Calculated properties

r²SCAN run on BaSrMg (space group Imma, No. 74), lattice parameters set to BaCaMg values finished: mean distance to the nearest neighbour = 3.656 Å, mean distance from the Sr site to its 12 nearest neighbours = 3.893 Å
r²SCAN run on Cr3N2 (space group R-3m, No. 166), lattice parameters set to Mo3N2 values finished: mean distance to the nearest neighbour = 2.053 Å, mean distance from the Cr site to its first shell of neighbours = 2.096 Å
r²SCAN run on RbHBrI (space group Pm, No. 6), lattice parameters set to CsHBrI values finished: mean distance to the nearest neighbour = 2.213 Å, mean distance from the Rb site to its 10 nearest neighbours = 3.830 Å
r²SCAN run on TaPt3Zn2 (space group P4/mmm, No. 123), lattice parameters set to VPt3Zn2 values finished: mean distance to the nearest neighbour = 2.658 Å, mean distance from the Ta site to its 12 nearest neighbours = 2.779 Å
r²SCAN run on Ti2VCu (space group P4_2/mmc, No. 131), lattice parameters set to Ti2VAu values finished: mean distance to the nearest neighbour = 2.545 Å, mean distance from the Cu site to its 12 nearest neighbours = 2.793 Å
HSE run on Mg7Se2Te5 (space group R3m, No. 160), +5.4% shear, axes [11-20] and [0001] finished: mean distance to the nearest neighbour = 2.693 Å, shortest distance from Mg to its first shell of neighbours = 2.577 Å, longest distance from Mg to its first shell of neighbours = 2.797 Å
r²SCAN run on Pt7Ga (space group Fm-3m, No. 225), lattice parameters set to Rh7Ga values finished: mean distance to the nearest neighbour = 2.686 Å, mean distance from the Pt site to its 12 nearest neighbours = 2.686 Å
r²SCAN run on La2Fe2Al2C (space group C2/m, No. 12), ε_biax = +1.6% in the (001) plane, all other strains zero finished: mean distance to the nearest neighbour = 2.239 Å, shortest distance from Al to its first shell of neighbours = 2.405 Å, longest distance from Al to its first shell of neighbours = 2.416 Å
r²SCAN run on AgZn2AlS4 (space group I-42m, No. 121), lattice parameters set to NaZn2AlS4 values finished: mean distance to the nearest neighbour = 2.337 Å, mean distance from the Ag site to its 4 nearest neighbours = 2.570 Å
HSE run on RbBrF2 (space group P6_3/mmc, No. 194), ε_biax = +2% in the (0001) plane, all other strains zero finished: mean distance to the nearest neighbour = 2.201 Å, shortest distance from Br to its first shell of neighbours = 1.962 Å, longest distance from Br to its first shell of neighbours = 1.962 Å
r²SCAN run on 10H-SiC (space group P3m1), +1% uniaxial strain along [0001], other dimensions held finished: mean distance to the nearest neighbour = 1.888 Å, shortest distance from Si to its first shell of neighbours = 1.887 Å, longest distance from Si to its first shell of neighbours = 1.909 Å
r²SCAN run on antiperovskite Co3InN, lattice parameters set to Co3PdN values finished: mean distance to the nearest neighbour = 2.052 Å, mean distance from the In site to its 12 nearest neighbours = 2.680 Å
GGA-PBEsol run on Sc2GaN3 (space group P2/m, No. 10), lattice parameters set to Sc2AlN3 values finished: mean distance to the nearest neighbour = 2.148 Å, mean distance from the Ga site to its 6 nearest neighbours = 2.168 Å
r²SCAN run on BaSrCa2Li (space group P4/mmm, No. 123), lattice parameters set to BaSrCa2Cu values finished: mean distance to the nearest neighbour = 3.213 Å, mean distance from the Li site to its 6 nearest neighbours = 2.979 Å
r²SCAN run on VMo3N4 (space group P-6m2), +1.2% shear strain between [0001] and [1-100] finished: mean distance to the nearest neighbour = 2.105 Å, shortest distance from Mo to its first shell of neighbours = 2.110 Å, longest distance from Mo to its first shell of neighbours = 2.241 Å
r²SCAN run on Fe3Ga (space group Immm, No. 71), uniaxial strain ∥ [010]: +2%, transverse dimensions constant finished: mean distance to the nearest neighbour = 2.481 Å, shortest distance from Fe to its first shell of neighbours = 2.457 Å, longest distance from Fe to its first shell of neighbours = 3.073 Å